compound	space group	system	method	remark	result
tetragonal Ru₄ScSn₆	I4̄2m	-	LDA	-	density of states N(E) averaged over approximately EF ± 0.4 eV 0.592 states/eV per atom
triclinic HgS₂Sn	P1̄	-	HSEsol	-	density of states N(E) averaged over approximately EF ± 0.2 eV 0.265 states/eV per atom
hexagonal AlBaGa	P6̄m2	-	r²SCAN	-	E_form -0.4 eV atom⁻¹
monoclinic Pt₅Rh₂(001) surface	C2/m	film thickness 12.2 Å	r²SCAN	-	work function Φ 5.3 eV
La2Ir4CuGa3	P-4m2	neutral Ir vacancy (site 1 of 3), 30-atom cell	SG4	-	density of states N(E) averaged over approximately EF ± 0.4 eV 0.506 states/eV per atom
tetragonal CoNi₂Pt	P4/mmm	-	GGA-PBEsol	-	elastic stiffness constant C13 191.0 GPa; elastic stiffness constant C33 332.1 GPa; elastic stiffness constant C44 153.2 GPa; maximum atom-resolved spin moment 1.825 μB; Poisson's ratio from the Hill-averaged bulk and shear moduli 0.295
NiWO4	P2/c	Na substituting for W, 1 in 4	HSE	not the ground state	energy of substitution 11.9 eV
AgAl	-	thin film exposing the (100) face, approx. thickness: 9 Å, orientation: {110} (parent cubic basis), substitution: Sn for outermost Al	GGA-PBEsol	-	mean nearest-neighbour distance 2.771 Å; geometric thickness (center to center of the outermost atoms) 7.986 Å; shortest interatomic distance between a substituted site and the remainder of the film 2.960 Å
monoclinic HgMgSeTe₃Zn₂	Pm	-	HSEsol	-	electron effective mass m* 0.11 m_e
Tl2PdCuF6	I4/mmm	neutral F interstitial, 30-atom cell, from the pure elements	GGA-PBEsol	-	formation energy E_f -0.2 eV
TaIrSi	Pnma	(110) surface, 4.9 Å film	LDA	doubtful: it includes the strain energy of another functional's geometry	surface formation energy 2.9 J/m2
Zr3TaSe7Te	Cm	sheet, 1 layer	r2SCAN+rVV10	-	work function Φ 5.1 eV
trigonal CGe₃Si₄(112̄0) surface	P3m1	film thickness 9.2 Å	vdW-DF2	-	ionisation energy 5.1 eV
AgTe₂Zn	-	thin film exposing the (110) face, film thickness ~9 Å	HSE	-	calculated energy band gap 0.0 eV
SrPtZn	P4/nmm	neutral Sr-on-Zn antisite, 24-atom cell	r²SCAN	-	density of states N(E) averaged over approximately EF ± 0.4 eV 0.346 states/eV per atom
cubic Cr₄CuInS₈	F4̄3m	P-for-S substitution (next to 3 Cr and 1 In), 1-in-16 replacement	r²SCAN	-	calculated energy gap between occupied and unoccupied states 0.000 eV
rhombohedral F₆InLi₂Na	R3	Mg-for-Li substitution (site 1 of 2), 1-in-8 replacement	r2SCAN+rVV10	-	energy of substitution 0.4 eV
tetragonal AgHf₂Nb(110) surface	P4/mmm	film thickness 7.1 Å	r2SCAN+D3(BJ)+SOC	-	work function Φ 4.2 eV
orthorhombic PbRhSn	Ima2	-	GGA-PBEsol	-	mean atomic volume 20 Å3/atom
tetragonal AuHfTa(100) surface	P4/nmm	film thickness 10.3 Å	mBEEF	-	density of states N(E) averaged over approximately EF ± 0.2 eV 0.833 states/eV per atom
Pb5Sn2Se2Te5	Cm	Sb substituting for Pb (site 5 of 5), 1 in 15	r2SCAN+SOC	doubtful: it includes the strain energy of another functional's geometry	energy of substitution 1.2 eV
cubic CaGeSr(110) surface	F4̄3m	film thickness 5.2 Å	r²SCAN	-	mean nearest-neighbour distance 3.016 Å; vertical distance between the film's topmost and bottommost nuclei 3.057 Å; separation of the closest pair of atoms 2.941 Å
rhombohedral ordered HfAs₀.₅P₀.₅(101̄0) surface	R3̄m	film thickness 6.4 Å	GGA-PBEsol	-	surface formation energy 1.6 J/m2
perovskite CrGdO₃(100) surface	-	film thickness 11.0 Å	PBEsol+DMFT	not the ground state	largest lasting magnetic moment of any d shell in the paramagnetic regime 2.877 μB; highest instantaneous on-site magnetic moment of the d electrons 3.027 μB